DFT results

ordered MgS₀.₅Se₀.₅ (P4̄m2, No. 115), under uniaxial strain of +1% in the [110] direction | PBE0@PBE | theoretical band gap E_g 4.5 eV
Ag₅Al₃ (C2, No. 5) | DFT (LDA) | theoretical band gap E_g 0.0 eV
SrCaHf₂O₆ (P4/mmm, No. 123) | DFT (LDA) | theoretical band gap E_g 3.7 eV
As₂PCl (P3m1, No. 156) | hybrid DFT (HSE06) | theoretical band gap E_g 0.0 eV